Calculated properties

We ran rev-vdW-DF2 on Ba6InGaO10 [I-42m] (remark: doubtful: it includes the strain energy of another functional's geometry) and found that its alloy formation enthalpy from the I4/mcm parent compounds Ba3GaO5 and Ba3InO5 is 7.730 meV per atom.